DFT results

harmonic transition-state theory on optB88-vdW//rev-vdW-DF2 predicts that the reaction Ir(acac)(CO)* → Ir(acac)* + CO* on Al/Ir-terminated IrAl(110) (acac: acetylacetonate) (remark: the same calculation in rev-vdW-DF2 missed its lab check on barriers; the barrier may be far too high, as the path may not begin at the reactant's lowest pose) has a log10(k_1/s⁻¹), forward step, T = 200 °C of 7.3, a log10(k_1/s⁻¹), forward step, T = 300 °C of 8.6, a log10(k_1/s⁻¹), forward step, T = 400 °C of 9.5 and a log10 of the reverse reaction rate per site in s⁻¹ at unit coverages and 300 °C of 9.1.

HSE06+rVV10 on r2SCAN+rVV10 geometries gives one Co atom on free-standing graphene with a four-atom hole (one C and its three neighbours) whose 6 rim atoms each carry one H (remark: not checked against measurements; leaving the opening costs more) a permeation barrier across the sheet, referenced to the landing site of 0.99 eV.